Computed values

reaction HCl* → Cl* + H* on Si-terminated C54-TiSi2(111) precovered with 10.3 Cl per nm², surface cell area 1.36 nm² by rev-vdW-DF2 (remark: not checked against measurements; the surface itself rearranges; the layer rearranges into a lower form than its reference; an adsorbed state may be short-lived; the layer has a lower arrangement that the search missed; may include a further rebuilding of the surface) → reaction energy (each species adsorbed separately) -0.68 eV
reduced-density amorphous InGaZnO4 (ρ = 5.24 g cm⁻³), Zn atom (neighbours O at 1.92, 2.01 and 2.10 Å; H at 1.74 Å; nearest metal Zn at 2.91 Å; 1.74 Å from the defect) at an O vacancy holding one H (charge 0; as H on metal; the missing O was bonded to 2 In and 2 Zn; nearest metals In at 1.8 Å, In at 2.2 Å, Zn at 2.3 Å, Zn at 2.5 Å and Ga at 4.0 Å) by HSE06 on r²SCAN geometries (remark: not checked against measurements; a learned potential made the glass; the isotropic part lacks core polarization; this form is never the stable one in HSE06) → isotropic ⁶⁷Zn hyperfine coupling 37.9 MHz, principal ⁶⁷Zn hyperfine value (smallest in size) 34.7 MHz, principal ⁶⁷Zn hyperfine value (middle in size) 35.5 MHz, principal ⁶⁷Zn hyperfine value (largest in size) 43.5 MHz
P on Sn's site in free-standing monolayer 1T-SnS2 by rev-vdW-DF2 (remark: such values missed their lab check) → transition level above valence band (0/-1) 1.29 eV, transition level below conduction band (0/-1) 0.20 eV, transition level relative to the vacuum level (0/-1) -5.66 eV
clean (0001) facet of Ru, RuO4 adsorbed on a full inhibitor layer of 1,3-dimethylimidazol-2-ylidene (bound by IMe → C5H7N2* + ½ H2; 3.8 per nm²), supercell area 1.57 nm², p_gas = 10 Pa by transition-state theory on r²SCAN+rVV10 (remark: not checked against measurements; the adsorbed precursor is ionized, so this holds only at about one per cell; with estimated vibrations) → log10 of the equilibrium fractional coverage by the intact molecule, ignoring reactions (250 °C) 0.0
beryllium- and zirconium-codoped wurtzite AlN, with 4.17% and 4.17% of cation sites occupied, respectively, fully relaxed, single Al44Be2Zr2N48 SQS by LDA → static permittivity perpendicular to c (at fixed strain) 8.62, static permittivity along c (at fixed strain) 10.48
Ge grain-boundary diffusion in fcc Cu along the Σ5 (210)[001] symmetric tilt boundary by RPBE (remark: the same calculation in r2SCAN missed its lab check) → migration barrier of the pair of substitutional Ge and a vacancy on Cu sites (along [001]) 0.53 eV, migration barrier of the pair of substitutional Ge and a vacancy on Cu sites (along [1-20]) 0.53 eV, migration barrier of the Ge interstitial or interstitialcy (along [001]) 0.57 eV, migration barrier of the Ge interstitial or interstitialcy (along [1-20]) 0.86 eV
bare Mo(110) versus bare amorphous Al2O3, initial uptake of MoCl5 after the inhibitor (dimethylamino)trimethylsilane (100 Pa; a full layer wherever it stays), precursor partial pressure 10 Pa by transition-state theory on optB88-vdW//r²SCAN+rVV10 (no better than guessing on published processes) (remark: r2SCAN+rVV10 missed its lab check on sticking probabilities; first steps on ideal surfaces, not a film's selectivity; one patch of a glass that a learned potential made; this approach missed its lab check on selectivity; uptake on Mo(110) may be too high) → log10 of the uptake rate on Mo(110) over that on bare Al2O3 (550 °C) 0.3
CoAl (space group Pm-3m), free-standing 1.87 nm thick (111) film, 23 atomic layers, both faces Al-terminated by r²SCAN on rescaled PBEsol geometries → density of states at the Fermi level 0.414 states/(eV atom)
a-InGaZnO (In:Ga:Zn = 1:1:2), O atom (neighbours Ga at 1.88 Å (which has 4 O), Zn at 1.88 Å (3 O), Zn at 2.02 Å (4 O); 3.17 Å from the defect) at an O vacancy (charge +1; the missing O was bonded to 3 In and 1 Zn; nearest metals In at 2.0 Å, Zn at 2.0 Å, In at 2.4 Å, In at 2.8 Å and Zn at 3.7 Å) by LAK on r²SCAN geometries (remark: not checked against measurements; a learned potential made the glass; this form is never the stable one in HSE06) → isotropic ¹⁷O hyperfine coupling -54.3 MHz, principal ¹⁷O hyperfine value (smallest in size) -44.5 MHz, principal ¹⁷O hyperfine value (middle in size) -45.0 MHz, principal ¹⁷O hyperfine value (largest in size) -73.5 MHz
reaction Ti(NH2)(Cp)* → TiCp(NH)* + H* on N/Ti-terminated TiN(100) by harmonic transition-state theory on rev-vdW-DF2 (remark: this method missed its lab check on barriers) → log10 of the forward rate constant in s⁻¹ (200 °C) 3.0, log10 of the forward rate constant in s⁻¹ (300 °C) 4.7, log10 of the forward rate constant in s⁻¹ (400 °C) 5.9, log10 of the backward rate constant in s⁻¹ (300 °C, per site at unit coverages) 8.7
the gas-phase dissociation WCl5(OEt) → WCl4(OEt) + Cl by ωB97M-V//ωB97X-D3(BJ) (remark: not checked against measurements; far from the other functionals) → bond dissociation energy at 0 K 2.07 eV
rutile GeO2 (space group P42/mnm), tantalum at the germanium position, charge +1, atom: Ge with 6 O at 1.85 to 1.91 Å, 2.9 Å from the defect by PBEsol ΔSCF on r²SCAN geometries (remark: such values missed their lab check) → core-level Ge 2p binding-energy shift (relative to the perfect crystal) 0.39 eV
pair of neutral Mn atoms in vacuum, lowest electronic state obtained, classical binary collision, repulsive part of the potential only, energy in the centre-of-mass frame by scalar-relativistic r²SCAN (remark: not checked against measurements) → momentum-transfer cross section (at 100 eV) 2.81 Å², momentum-transfer cross section (at 300 eV) 1.78 Å², momentum-transfer cross section (at 1000 eV) 0.994 Å², momentum-transfer cross section (at 3000 eV) 0.520 Å²
NH2- and NH-covered beta-phase Si3N4(0001) (6.0 and 6.0 per nm², respectively), Hf atom (in H6HfN3; bonded to 3 N, and to 2 N of the surface) of the adsorbed product of the step N-Hf(NH2)2(NEtMe)* + NH3 → N-Hf(NH2)3* + HNEtMe (earlier: Hf(NEtMe)4 binds at N-H and loses NEtMe as HNEtMe, then NH3 replaces the grafted group's NEtMe with NH2, releasing HNEtMe (twice)), adsorbed at a surface density of 0.67 × 10¹⁴ per cm² by r²SCAN on r²SCAN+rVV10 geometries (remark: the product may have lower forms) → Bader charge of Hf (ground state) 2.46 e, Bader charge of Hf (with the core hole, counting its charge) 2.50 e, adsorbate's gain of Bader electrons with the core hole (which overstates the charge transfer) 0.40
Mo in place of one Rh atom in the top plane of the Rh(111) surface by r²SCAN+rVV10 on rescaled rev-vdW-DF2 geometries (remark: the same calculation in rev-vdW-DF2 missed its lab check on pure metals; the slab may have a lower magnetic state) → substitution energy (Mo taken from solid Mo, Rh returned to solid Rh) -0.65 eV, segregation energy (from the like site 4.3 Å deep, negative if this site is favored) 0.38 eV
one Pt atom on defect-free freestanding single-layer 1T-HfS2, at the first-order saddle point of the penetration path by r²SCAN+rVV10 → deformation energy of the sheet 3.01 eV
Br loss from SiBrN(CH3)2* to give SiN(CH3)2* and Br* on the Si-terminated (210) facet of TiSi (axis convention b < c < a) by rev-vdW-DF2 (remark: this method missed its lab check) → activation barrier from the adsorbed reactant 0.04 eV
methylated amorphous SiO2 (a model of SiOCH), with 2.8 Si-CH3 and 1.4 OH per nm², carrying the product of Ru(chd)(CO)3 → Ru(chd)(CO)2* + CO, H2 adsorbed, 1.45 nm² cell by r²SCAN+rVV10 (remark: one patch of a glass that a learned potential made; the slab may have a lower form) → change in the cell's dipole moment on adsorption (positive if its positive end points outward) -0.01 e Å, zero-point correction to the adsorption energy 0.04 eV, harmonic entropy of adsorption (250 °C, 1 bar) -61 J/(mol K)
isolated neutral C–Ni atom pair, lowest electronic state found, unrestricted calculation by scalar-relativistic r²SCAN (remark: spin-contaminated, so the true ground state's may differ) → net number of unpaired spins (0.5 Å apart) 2
gaseous FeI(CO)2, name: dicarbonyliodoiron by r²SCAN-D4//ωB97X-D3(BJ) → electronic energy of the doublet relative to the quartet 0.00 eV
H-passivated Si(100)-2×1 with each dimer atom bonded to one H, reaction PCl3 → PCl2* + Cl* (opening one of the surface's Si-Si bonds), supercell area 1.18 nm², p_gas = 10 Pa by transition-state theory on optB88-vdW//r²SCAN+rVV10 (remark: r2SCAN+rVV10 missed its lab check on sticking probabilities; with estimated vibrations) → log10 of the rate constant of the reaction from the adsorbed state in s⁻¹ (250 °C) -2.9
wurtzite ZnO alloyed with Be at 16.7% of the cation sites, fully relaxed, single Zn40Be8O48 SQS by HSE06 (remark: not checked against measurements) → electromechanical coupling kt² 5.0 %
formation of Si(NH2)3(OOH) and SiH3(NHSiH3) from Si(NH2)3(N(SiH3)2) and H2O2 in aqueous solution, solutes in molecular (undissociated) form, 1 M in pure water, implicit solvation only by r²SCAN-D4/SMD//B3LYP-D4 (remark: checked against only a few measurements) → Gibbs energy of reaction at 25 °C -32.1 kJ/mol
CrS⁻ + S dissociation channel of electron attachment to an isolated CrS2 molecule by r²SCAN-D4//ωB97X-D3(BJ) (remark: not checked against measurements) → thermochemical threshold energy at 0 K 2.03 eV
ordered Hf0.5Zr0.5O2 (space group Pc), zinc at the hafnium position, alloy with ordered site occupancies, energetically preferred defect structure taken separately for each charge by HSE06 (remark: a doubtful state; not checked against measurements) → relaxation volume (charge 0) 4.3 Å³, slope of the formation energy with tensile biaxial strain in the (001) plane (charge 0) -12 meV/%, slope of the formation energy with tensile strain under uniaxial stress along [100] (charge 0) 29 meV/%
NH3 adsorbed on Mo(110) with a precoverage of 2.7 CH2CHCH2 nm⁻², surface cell area 1.12 nm² by RPBE//rev-vdW-DF2 (remark: the same calculation in rev-vdW-DF2 missed its lab check on clean surfaces) → adsorption energy (negative if bound) -0.30 eV, change in adsorption energy from the clean surface (positive if weaker) 0.37 eV
amorphous indium gallium oxide with an atomic In:Ga ratio of 1:1, O atom (of those within 4 Å) whose 1s level changes most at an O vacancy (charge 0) by LAK on r²SCAN geometries (remark: such values missed their lab check; a learned potential made the glass; some sites may ionize in a larger cell; some sites aren't minima in HSE06; some sites include a lasting rearrangement of the glass) → size of the quadrupole coupling C_Q of ¹⁷O (mean over 16 sites) 3.91 MHz, size of the quadrupole coupling C_Q of ¹⁷O (lowest of 16 sites) 1.50 MHz, size of the quadrupole coupling C_Q of ¹⁷O (highest of 16 sites) 5.35 MHz, scatter (1σ) of the size of the quadrupole coupling C_Q of ¹⁷O (over 16 sites) 1.33 MHz
the reaction MoO(OH)Br2* + H* → MoOBr2* + H2O* on Si-terminated Mo3Si(110) by RPBE//rev-vdW-DF2 (remark: this method puts whole depositions too far uphill) → reaction energy (each species adsorbed separately) 0.05 eV
fluorite CaF2, vacant fluorine site, charge -1, atom: F with 4 Ca at 2.30 to 2.39 Å, 2.8 Å from the defect by r2SCAN (remark: leaves out electrons in basins with no nucleus) → Bader charge of F (ground state) -0.87 e, change in the Bader charge of F (from the perfect crystal) -0.02 e
zinc-blende GaAs (space group F-43m), N on As's site next to Si on As's site, charge -1 by r2SCAN → Bader charge of Ga (one atom 4.2 Å from the defect's centre, the higher in value of 2 sorts there) 0.66 e, Bader charge of As (one atom 4.3 Å from the defect's centre) -0.68 e, Bader charge of As (mean over 2 atoms 4.5 Å from the defect's centre) -0.67 e, Bader charge of As (mean over 3 atoms 5.1 Å from the defect's centre) -0.68 e, Bader charge of As (one atom 5.8 Å from the defect's centre) -0.68 e
a-InGaZnO (In:Ga:Zn = 10:1:1), 18 non-hydroxyl O atoms (those within 4 Å of the defect) at an O vacancy holding two H (charge +2; as one H on metal and a hydroxyl; the missing O was bonded to 3 In; nearest metals In at 1.8 Å, In at 2.3 Å, In at 2.3 Å, In at 3.2 Å and In at 3.6 Å) by r2SCAN (remark: not checked against measurements; a learned potential made the glass; without the cell's charged background, about 0.2 eV higher per unit of positive charge) → mean initial-state O 1s binding-energy shift (relative to the same atoms without the defect) 0.19 eV
amorphous W4N with one added Ti atom, relaxed from the largest voids, site-averaged by RPBE on r²SCAN geometries (remark: not checked against measurements; a learned potential made the glass; the glass settled further at some sites) → solution energy (against bulk Ti) -0.15 eV